Calculations on the band of the rock of CH3 bonded to O (2 modes per cell) at the reacting site after the step O-H* + SiMe3(OMe) → O-SiMe2(OMe)* + CH4 on amorphous SiO2 with 4.1 OH per nm² (1.5 nm² cell) with r2SCAN+rVV10 (remark: such values missed their lab check in r2SCAN+rVV10; one small patch, and a learned potential made the glass; the product may have lower forms) yield an intensity-weighted mean harmonic frequency of 1195 cm⁻¹ and a harmonic vibrational frequency upon H-to-D isotopic substitution of 925 cm⁻¹.